{"compound": "ZnInGaO4 (IGZO)", "space_group": "R3m, no. 160", "system": "Fe_Ga defect, ordered model, neutral, 5 unpaired electrons, 1e20 defects/cm³, 300 K, relaxation-time approximation", "method": "PBEsol (partly with r²SCAN force constants) + T-matrix and Boltzmann transport", "remark": "the same calculation in r2SCAN missed its lab check; leaves out scattering by the defect's spin or reorientation; the real, disordered material conducts heat much less well", "phonon mean free path ℓ at which the normalised accumulated κ is 50% [nm]": 150}